{"formula": "Br3 Cs4 H1", "sg": "Cmmm, #65", "case": "neutral V_Br center (site 1 of 2), 32 atoms per supercell", "xc": "PBEsol", "net magnetic moment of the simulation cell (spin only) [μ_B]": 1, "largest local magnetic moment (spin contribution) [μ_B]": 0.017}
{"formula": "2H-CuAlO2", "case": "Pb_Al center, Pb doping level: 12.5%", "xc": "Hartree-Fock", "remark": "doubtful", "net magnetic moment of the simulation cell (spin only) [μ_B]": 0.500, "largest local magnetic moment (spin contribution) [μ_B]": 0.198}
{"formula": "Au1 Cs1 F4", "sg": "C2/m, #12", "case": "Pt_Au center (site 2 of 2), 1/4 substitution", "xc": "r2SCAN", "net magnetic moment of the simulation cell (spin only) [μ_B]": 1, "largest local magnetic moment (spin contribution) [μ_B]": 0.575}
{"formula": "RbSO2H", "sg": "C2/m", "case": "N substituting for O (site 2 of 3), 1 in 16", "xc": "r2SCAN", "net magnetic moment of the simulation cell (spin only) [μ_B]": 1, "largest local magnetic moment (spin contribution) [μ_B]": 0.461}
{"formula": "Ba1 O6 Pb1 Zr2", "sg": "Cm, #8", "case": "N_O center (site 2 of 4), 1/24 substitution", "xc": "PBEsol", "net magnetic moment of the simulation cell (spin only) [μ_B]": 1, "largest local magnetic moment (spin contribution) [μ_B]": 0.593}
{"formula": "high-temperature BaSiO3", "case": "Cr_Si center, 1/8 substitution", "xc": "r2SCAN+rVV10", "net magnetic moment of the simulation cell (spin only) [μ_B]": 2, "largest local magnetic moment (spin contribution) [μ_B]": 1.575}
{"formula": "ordered Cs0.5Rb0.5CdP", "sg": "P-3m1, #164", "case": "Ge_P center, 1/8 substitution", "xc": "LDA", "remark": "doubtful", "net magnetic moment of the simulation cell (spin only) [μ_B]": 0.443, "largest local magnetic moment (spin contribution) [μ_B]": 0.179}
{"formula": "Bi2 S3", "sg": "P-1, #2", "case": "Ti_Bi center (site 2 of 3), 1/12 substitution", "xc": "PBEsol+SOC", "remark": "doubtful", "net magnetic moment of the simulation cell (spin only) [μ_B]": 0.450, "largest local magnetic moment (spin contribution) [μ_B]": 0.366, "maximum on-site orbital magnetic moment (absolute value) [μ_B]": 0.045}